At the HSE06 level, Ga4NAs2Sb (I-42m) shows a formation energy from the elements of -0.3 eV atom⁻¹. According to PBEsol, CuScZnZr (P4mm, tetragonal) has a formation energy from the elements of -0.2 eV atom⁻¹. According to LDA, AuPdZn (I4mm, tetragonal) has a mean atomic volume of 14 Å3/atom. At the HISS level, Hf2S3Se5Ti2 (P1, triclinic) shows a calculated VBM–CBM gap of 1.0 eV. According to PET-OMAD-S (machine-learned potential), CdGe2Si2Sr2Zn3 (C2, monoclinic) has a formation energy from the elements of -0.3 eV atom⁻¹. According to SevenNet-l3i5 (machine-learned potential), calcium orthogermanate (Ama2, orthorhombic) has a formation energy from the elements of -2.5 eV atom⁻¹. At the PBEsol level, HLiRb2Te (P4/mmm, tetragonal) shows a K0 of 18 GPa. According to GFN1-xTB (tight binding), C4Si3W (Amm2, orthorhombic) ((001) in-plane biaxial strain of -3%) has an electronic density of states near the Fermi level (within about 0.2 eV) of 0.087 states/eV per atom, a strain energy Es of 18.11 meV/atom and an average in-plane stress (σxx + σyy)/2 (tensile > 0) of -8.641 GPa. According to r²SCAN, HfZrVN3 (P-6m2) has an electronic density of states near the Fermi level (within about 0.4 eV) of 0.520 states/eV per atom. At the PBEsol level, CoNZn3 (P4/mmm, tetragonal) (remark: doubtful: the cell and its end members may not have kept one structure) shows an E_mix (ref. Co4N and Zn4N, both Pm-3m) of -53.37 meV/atom. At the HSEsol level, Ag2Ni (I4/mmm, tetragonal) shows a calculated VBM–CBM gap of 0.0 eV. According to PBEsol, In8P7As (R3m) has a calculated VBM–CBM gap of 0.3 eV.